First-principles data

Crystal; Symmetry; Case; Functional; Ionization potential [eV]
In4PAs3; Pmn21; (100) surface, 8.5 Å film; PBEsol+D3; 4.99